Task: estimate the r2SCAN meta-GGA result for interstitial O in zinc-blende ZnSe (F-43m).
Answer: QTAIM charge of the O atom with the defect in the +1 charge state -1.08 e